Compound  System  Method  Remark  Reactive chemisorption energy, gas-phase reference (negative = exothermic) [eV]
TaCl5 adsorbed on the clean β-Ga2O3(010) surface  coverage 0.73 per nm², reacted: split into TaCl4 (on Ga and O) and Cl (on Ga), 1 Ta-Cl bond opened  RPBE-D3//r2SCAN+rVV10  not checked against measurements; the surface is metastable, as it has a lower form; other products may be lower  -4.12
MeSO3H adsorbed on bare RuO2(110)  coverage 0.85 per nm², reacted: split into CH3SO3 (on Ru) and H (on O), 1 O-H bond opened  r2SCAN+rVV10  this method missed its lab check; the slab's magnetism is unchecked; the slab's magnetism is probably much exaggerated  -3.31